DFT results

We ran HSE06 on Sr4NiPtCu2P4 (Imm2) (under biaxial strain of -1% in the (001) plane) and found that its calculated band gap is 0.00 eV.
We ran r²SCAN+D3(BJ) on SICl (P1) (remark: without LO-TO splitting) and found that its top optical phonon is 476 cm-1.
We ran PBEsol on BaSr2ZnSi2O8 (P-3m1) and found that its bulk modulus is 111 GPa.
We ran BEEF-vdW on LaCoP (I41md) and found that its volume is 19.0 Å³/atom.
When TiGe2O6 (P-31m) is calculated with LDA (VWN), the hole mass (harmonic mean over directions) is 1.059 m_e.
When SnGe2 (P-3m1) (+0.5% biaxial strain in the (0001) plane) is calculated with r²SCAN, the lattice constant a is 4.254 Å, the lattice constant c is 10.36 Å, the density is 5.401 g/cm³, the mean distance to the nearest neighbour is 2.516 Å, the shortest distance from Ge to its first shell of neighbours is 2.461 Å and the longest distance from Ge to its first shell of neighbours is 2.625 Å.
When Cu2Te2S (C2/m) (under biaxial strain of -1.5% in the (001) plane) is calculated with r²SCAN, the lattice constant a is 16.47 Å, the lattice constant b is 3.894 Å, the lattice constant c is 6.996 Å, the density is 6.138 g/cm³, the mean distance to the nearest neighbour is 2.389 Å and the shortest distance from S to its first shell of neighbours is 2.247 Å.
When Rh2In3 (P-3m1) (-0.8% uniaxial strain along [0001]) is calculated with PBEsol, the volume is 18.8 Å³/atom.
We ran rev-vdW-DF2 on CaZn2Al (R-3m) and found that its density of states within about 0.2 eV of the Fermi level is 0.445 states/eV per atom and its mean Fermi velocity is 7.010 10⁵ m/s.
When NaBaScWO6 (F-43m) is calculated with PBEsol, the lowest optical phonon at the zone centre (negative if imaginary) is -36.60 cm⁻¹, the mean electronic relative permittivity is 5.168, the long-wavelength refractive index (mean over directions) is 2.273 and the birefringence (extraordinary less ordinary index) is 0.000.
When RuRh3Al4 (P4/mmm) is calculated with PET-OMAD-S (machine-learned potential), the energy of formation is -1.01 eV/atom.
When Sr3CaO4 (Pm-3m) (-1% axial strain in the [001] direction) is calculated with HSE06+BSE, the refractive index at 589 nm with excitons is 2.041.
When Hf4InAl (P-6m2) (fixed Sc4InAl cell) is calculated with r²SCAN, the density of states within about 0.2 eV of the Fermi level is 0.892 states/eV per atom, the Drude plasma energy (mean over directions) is 3.370 eV, the Drude plasma energy (in the basal plane) is 3.090 eV, the Drude plasma energy (along c) is 3.871 eV, the resistivity times mean free path, ρλ (mean over directions) is 15.60 10⁻¹⁶ Ω m² and the resistivity times mean free path, ρλ (in the basal plane) is 18.11 10⁻¹⁶ Ω m².
We ran HSE06 on CaCoS2O8 (C2/m) and found that its density is 3.197 g/cm³, its mean distance to the nearest neighbour is 1.588 Å, its lattice constant a is 8.107 Å, its lattice constant b is 5.238 Å, its lattice constant c is 7.127 Å and its β of the conventional cell is 92.40 °.
We ran PET-OMat-S+D3(BJ) (machine-learned potential) on SO2Cl2 (Fdd2) (at 2 GPa) and found that its lowest optical phonon at the zone centre (negative if imaginary) is 56.64 cm⁻¹.
We ran PBEsol on Cd2Zn5STe6 (R3m) and found that its shear modulus (Hill average) is 19.78 GPa, its Young's modulus (Hill average) is 52.25 GPa, its elastic constant C11 is 76.70 GPa, its elastic constant C12 is 34.05 GPa and its elastic constant C13 is 31.01 GPa.
When TaNbNi (Ima2) is calculated with HSE06 (remark: doubtful: it includes the strain energy of another functional's geometry), the energy of formation is -0.17 eV/atom.
We ran MACE-MPA-0 (machine-learned potential) on Pd7Co (Fm-3m) (remark: without LO-TO splitting) and found that its top optical phonon is 224 cm-1.
We ran PBEsol on BeHgCdSe3 (Imm2) and found that its transverse speed of sound in a polycrystal is 1.785 km/s and its elastic Debye temperature is 206.7 K.
We ran r²SCAN on BaSrMnTeO6 (F-43m) (remark: not the ground state) and found that its highest zone-centre vibration of the computed cell is 682.2 cm⁻¹ and its largest spin moment on one atom is 4.319 μB.
We ran PBEsol on VNb2 (I4/mmm) (fixed VW2 cell) and found that its density of states within about 0.2 eV of the Fermi level is 1.375 states/eV per atom, its mean Fermi velocity is 4.439 10⁵ m/s, its Drude plasma energy (mean over directions) is 8.236 eV, its Drude plasma energy (in the basal plane) is 8.469 eV, its resistivity times mean free path, ρλ (mean over directions) is 4.065 10⁻¹⁶ Ω m² and its resistivity times mean free path, ρλ (in the basal plane) is 3.763 10⁻¹⁶ Ω m².
When BaCaSr4In2O2 (I4/mmm) is calculated with MACE-MPA-0 (machine-learned potential), the elastic Debye temperature is 246.7 K.
When Hf2ZrSeTe5 (P3m1) (pressure: 8 GPa) is calculated with r²SCAN+D3(BJ), the volume is 25.1 Å³/atom.
When La3Rh2In3 (P-62m) is calculated with TM, the density of states within about 0.2 eV of the Fermi level is 0.711 states/eV per atom.